Calculated properties

Mn-Al compound MnAl (P4/nmm, tetragonal)
functional: GGA-PBE
heat of formation: -0.2 eV per atom
expt.: MnAl (phase not stated): formation enthalpy = -43.4 kJ/mol

Bi$_2$ZnTiO$_6$ (bismuth zinc titanium oxide) (I4mm, tetragonal)
functional: rev-vdW-DF2
heat of formation: -1.9 eV per atom

LiTlSO4 (P63)
functional: r2SCAN+rVV10
heat of formation: -1.7 eV per atom

β-PbO2 (P42/mnm)
functional: r2SCAN+rVV10
heat of formation: -1.0 eV per atom
expt.: formation enthalpy = -277.4 kJ/mol (plattnerite, 298.15 K)

TiPdGe (titanium palladium germanide) (Pnma, orthorhombic)
functional: r²SCAN
heat of formation: -0.7 eV per atom

melilite-type Ca$_2$Al$_2$GeO$_7$
functional: r²SCAN
heat of formation: -3.0 eV per atom

orthorhombic WP$_2$
functional: GGA-PBE
heat of formation: -0.4 eV per atom

Pt-Cu-Zn compound Pt$_{13}$Cu$_2$Zn$_5$ (P4/mmm, tetragonal)
functional: r²SCAN
heat of formation: -0.4 eV per atom

ordered K$_{0.4}$Na$_{1.6}$O (I4/m, tetragonal)
functional: r²SCAN
heat of formation: -1.3 eV per atom

AcIr$_3$B$_2$ (actinium iridium boride) (C2/m, monoclinic)
functional: r²SCAN
heat of formation: -0.4 eV per atom

rutile SnO$_2$
functional: r²SCAN
heat of formation: -1.9 eV per atom
expt.: formation enthalpy = -138.8 kcal/mol (rutile)

Ba$_2$YBiO$_6$ (barium yttrium bismuth oxide) (R$\bar{3}$, rhombohedral)
functional: r²SCAN
heat of formation: -2.7 eV per atom

HgWO4 (C2/c)
functional: r²SCAN
heat of formation: -1.7 eV per atom
expt.: formation enthalpy = -937 kJ/mol (298 K)

Pd$_6$B (palladium boride) (C2/c, monoclinic)
functional: r²SCAN
heat of formation: -0.2 eV per atom

TlScSe2 (R-3m)
functional: r2SCAN+rVV10
heat of formation: -1.5 eV per atom

BaScInSe$_4$ (barium scandium indium selenide) (Pnma, orthorhombic)
functional: r2SCAN+rVV10
heat of formation: -1.7 eV per atom

Sr$_2$InO$_3$Cl (P4/nmm, tetragonal)
functional: r2SCAN+rVV10
heat of formation: -2.6 eV per atom

ZnMoO$_4$ (zinc molybdenum oxide) (P2/c, monoclinic)
functional: r2SCAN+D4
heat of formation: -2.0 eV per atom
expt.: ZnMoO4 (P-1): formation enthalpy = -1139.7 kJ/mol

ScCoNi (R3m)
functional: r²SCAN
heat of formation: -0.4 eV per atom

LiAlS$_2$ (lithium aluminum sulfide) (P3m1, trigonal)
functional: r2SCAN+rVV10
heat of formation: -1.3 eV per atom

Dy$_5$Pd$_2$Sb (dysprosium palladium antimonide) (I4/mcm, tetragonal)
functional: r²SCAN
heat of formation: -0.9 eV per atom

Na$_2$CaCl$_4$ (sodium calcium chloride) (Pbam, orthorhombic)
functional: r2SCAN+rVV10
heat of formation: -2.4 eV per atom

NaBiO$_3$ (sodium bismuth oxide) (R3c, rhombohedral)
functional: r²SCAN
heat of formation: -1.2 eV per atom

SrCeN$_2$ (strontium cerium nitride) (R$\bar{3}$m, rhombohedral)
functional: r2SCAN+rVV10
heat of formation: -1.5 eV per atom

Ruddlesden-Popper K$_3$Zn$_2$F$_7$
functional: r²SCAN
heat of formation: -2.9 eV per atom

UCoSb2 (C2/m)
functional: r²SCAN
heat of formation: -0.2 eV per atom

Tl$_2$BaCr$_2$O$_8$ (thallium barium chromium oxide) (R$\bar{3}$m, rhombohedral)
functional: r²SCAN
heat of formation: -2.0 eV per atom

CdI2 (P42/nmc)
functional: r2SCAN+rVV10
heat of formation: -0.7 eV per atom
expt.: CdI2 (hexagonal): formation enthalpy = -204.2 kJ/mol (298 K)

CdNiO3 (R-3)
functional: r2SCAN+U
heat of formation: -1.0 eV per atom

FePS (P2$_1$/c, monoclinic)
functional: r²SCAN
heat of formation: -0.5 eV per atom

Ga15AlO16(OH)16 (P2)
functional: r²SCAN
heat of formation: -1.7 eV per atom

W2Se3S (P21/m)
functional: r2SCAN+rVV10
heat of formation: -0.7 eV per atom